elementary sodium diffusion step from O to O past Sb occupying the Si(IV) position in noncrystalline SiO₂ (structural model D, site 16, Si-O-Si bridges of 115° and 123°) by r2SCAN (CP2K, relaxed) → formation energy with respect to the atom in crystalline silicon -5.46 eV, energy after the jump minus energy before 0.121 eV
SiH(OH) + H₃Si–PH₂ insertion reaction by CCSD(T) at the basis limit → precursor complex binding energy 31.34 kJ/mol, insertion barrier relative to separated reactants 22.70 kJ/mol, energy change of the reaction -175.95 kJ/mol
As for Si in plane 5 (site 7, with 4 Si as neighbours) at a contact of amorphous Ti0.50Si0.50 on Si, wide sample 1 by r2SCAN → ΔV (doped − undoped) -0.787 Å3, energy remaining after the dopant is removed -0.00032 eV, unrecovered volume change after removing the dopant (magnitude) 0.090 Å3
O hopping along Si³⁺-O-Si⁴⁺ at a Si(001)/SiO2 interface, model A (across 12: Si-O-Si 140°) by PET-MAD (a learned potential) → energy after the jump minus energy before 0.000 eV, migration barrier 0.691 eV